{"formula": "amorphous phase of InGaZnO₄ (270 K/ps quench)", "case": "Ga atom (bonded to 5 O at 1.87 to 2.21 Å), defect-free, quenched sample 4", "xc": "HSE06 on r2SCAN geometries", "remark": "such values missed their lab check; a learned potential made the glass", "quadrupole coupling C_Q of ⁷¹Ga [MHz]": -25.1}
{"formula": "amorphous Ga2O3", "case": "Ga atom (bonded to 5 O; to 4 O without the defect; 3.31 Å from the defect) at interstitial H (charge -1; as H on metal; nearest metals Ga at 1.6 Å, Ga at 2.2 Å, Ga at 2.5 Å, Ga at 2.6 Å and Ga at 3.2 Å)", "xc": "r2SCAN", "remark": "such values missed their lab check; a learned potential made the glass; usually not the lowest form at this charge; includes a lasting rearrangement of the glass", "quadrupole coupling C_Q of ⁷¹Ga [MHz]": -14.6, "field-gradient asymmetry η": 0.54}
{"formula": "amorphous In-Ga-Zn oxide (In:Ga:Zn = 1:2:1)", "case": "Ga atom (bonded to 4 O; 4.00 Å from the defect) at an O vacancy (charge 0; the missing O was bonded to 3 In and 1 Ga; nearest metals In at 1.3 Å, Ga at 2.0 Å, In at 2.4 Å, In at 2.5 Å and Zn at 3.1 Å)", "xc": "HSE06 on r2SCAN geometries", "remark": "such values missed their lab check; a learned potential made the glass", "quadrupole coupling C_Q of ⁷¹Ga [MHz]": -26.4}
{"formula": "non-crystalline In-Ga oxide of metal composition In:Ga = 1:2", "case": "Ga atom (bonded to 4 O; 3.50 Å from the defect) at interstitial H (charge -1; as H on metal; nearest metals Ga at 1.8 Å, In at 1.9 Å, In at 2.7 Å, Ga at 2.9 Å and Ga at 3.4 Å)", "xc": "r2SCAN", "remark": "such values missed their lab check; a learned potential made the glass; usually not the lowest form at this charge; the sign means little, as η is near 1", "quadrupole coupling C_Q of ⁷¹Ga [MHz]": 20.4, "field-gradient asymmetry η": 0.96}
{"formula": "amorphous multicomponent oxide with In, Ga and Zn cations in a mole ratio of 1:3:2", "case": "Ga atom (bonded to 4 O; 3.74 Å from the defect) at an O vacancy holding one H (charge +1; as H on metal; the missing O was bonded to 2 Ga and 1 Zn; nearest metals Ga at 2.0 Å, Ga at 2.0 Å, Zn at 2.9 Å, Ga at 3.2 Å and Ga at 3.3 Å)", "xc": "HSE06 on r2SCAN geometries", "remark": "such values missed their lab check; a learned potential made the glass", "quadrupole coupling C_Q of ⁷¹Ga [MHz]": -8.4}
{"formula": "amorphous multicomponent oxide with In, Ga and Zn cations in a mole ratio of 4:2:3", "case": "Ga atom (neighbours O at 1.82, 1.89, 1.94 and 2.19 Å; H at 1.68 Å; nearest metal Zn at 3.03 Å; 1.68 Å from the defect) at an O vacancy holding one H (charge -1; as H on metal; the missing O was bonded to 2 In and 1 Ga; nearest metals Ga at 1.7 Å, In at 2.1 Å, Zn at 2.7 Å, In at 3.4 Å and Zn at 3.5 Å)", "xc": "LAK on r2SCAN geometries", "remark": "such values missed their lab check; a learned potential made the glass; it may ionize in a larger cell; metals trap two of the electrons, and in HSE06 such forms are almost never as stable as charge +1; includes a lasting rearrangement of the glass", "quadrupole coupling C_Q of ⁷¹Ga [MHz]": -16.0, "field-gradient asymmetry η": 0.57}
{"formula": "amorphous In-Ga-Zn oxide (In:Ga:Zn = 1:1:4)", "case": "Ga atom (bonded to 4 O; 2.31 Å from the defect) at interstitial H (charge -1; as H on metal; nearest metals Ga at 1.5 Å, Ga at 2.3 Å, Zn at 2.5 Å, Zn at 3.0 Å and Ga at 3.1 Å)", "xc": "r2SCAN", "remark": "such values missed their lab check; a learned potential made the glass; usually not the lowest form at this charge", "quadrupole coupling C_Q of ⁷¹Ga [MHz]": -9.9, "field-gradient asymmetry η": 0.67}
{"formula": "amorphous In-Ga-Zn oxide (In:Ga:Zn = 2:2:1)", "case": "Ga atom (bonded to 4 O at 1.84 to 1.90 Å), defect-free, quenched sample 8", "xc": "r2SCAN", "remark": "such values missed their lab check; a learned potential made the glass; the sign means little, as η is near 1", "quadrupole coupling C_Q of ⁷¹Ga [MHz]": 10.1, "field-gradient asymmetry η": 0.90}
{"formula": "amorphous multicomponent oxide with In, Ga and Zn cations in a mole ratio of 1:1:2", "case": "Ga atom (bonded to 4 O; 3.48 Å from the defect) at an O vacancy (charge 0; the missing O was bonded to 1 In, 1 Ga and 2 Zn; nearest metals In at 1.5 Å, Zn at 2.2 Å, Zn at 2.3 Å, Ga at 2.7 Å and Zn at 3.5 Å)", "xc": "HSE06 on r2SCAN geometries", "remark": "such values missed their lab check; a learned potential made the glass", "quadrupole coupling C_Q of ⁷¹Ga [MHz]": 25.3}
{"formula": "non-crystalline In-Ga oxide of metal composition In:Ga = 1:1", "case": "Ga atom (bonded to 5 O; to 4 O without the defect; 3.46 Å from the defect) at an O vacancy (charge +2; the missing O was bonded to 3 In; nearest metals In at 1.9 Å, In at 2.3 Å, In at 2.4 Å, In at 3.1 Å and Ga at 3.2 Å)", "xc": "HSE06 on r2SCAN geometries", "remark": "such values missed their lab check; a learned potential made the glass; the sign means little, as η is near 1", "quadrupole coupling C_Q of ⁷¹Ga [MHz]": 22.4}
{"formula": "amorphous In-Ga oxide (In:Ga = 1:5)", "case": "Ga atom (bonded to 4 O; 3.07 Å from the defect) at interstitial H (charge -1; as a hydroxyl; nearest metals Ga at 2.6 Å, Ga at 2.6 Å, In at 2.8 Å, Ga at 3.1 Å and Ga at 3.1 Å)", "xc": "HSE06 on r2SCAN geometries", "remark": "such values missed their lab check; a learned potential made the glass; metals trap two of the electrons, and in HSE06 such forms are almost never as stable as charge +1", "quadrupole coupling C_Q of ⁷¹Ga [MHz]": -5.9}
{"formula": "amorphous In-Ga-Zn oxide (In:Ga:Zn = 2:1:1)", "case": "Ga atom (bonded to 4 O; 2.80 Å from the defect) at an O vacancy holding two H (charge +2; as one H on metal and a hydroxyl; the missing O was bonded to 2 In and 2 Zn; nearest metals Zn at 1.9 Å, In at 2.2 Å, In at 2.2 Å, Zn at 2.6 Å and Zn at 3.5 Å)", "xc": "LAK on r2SCAN geometries", "remark": "such values missed their lab check; a learned potential made the glass", "quadrupole coupling C_Q of ⁷¹Ga [MHz]": -20.5}
{"formula": "non-crystalline In-Ga oxide of metal composition In:Ga = 3:1", "case": "Ga atom (bonded to 4 O at 1.78 to 1.90 Å), defect-free, quenched sample 4", "xc": "r2SCAN", "remark": "such values missed their lab check; a learned potential made the glass", "quadrupole coupling C_Q of ⁷¹Ga [MHz]": -18.5, "field-gradient asymmetry η": 0.66}
{"formula": "non-crystalline Ga-Zn oxide of metal composition Ga:Zn = 5:1", "case": "Ga atom (bonded to 4 O; 3.32 Å from the defect) at interstitial H (charge +1; as a hydroxyl; nearest metals Ga at 2.4 Å, Zn at 2.4 Å, Ga at 2.6 Å, Ga at 3.1 Å and Ga at 3.2 Å)", "xc": "HSE06 on r2SCAN geometries", "remark": "such values missed their lab check; a learned potential made the glass", "quadrupole coupling C_Q of ⁷¹Ga [MHz]": -18.2}